Formula & Space group & Theory & Remark & Mixing energy relative to Ba₆GaSb₂ and Ba₆GaBi₂ in the P6̄2m structure [meV per atom] \\
\hline
Ba₆GaBiSb & P6̄, #174 & rVV10 & doubtful: it includes the strain energy of another functional's geometry & 0.325 \\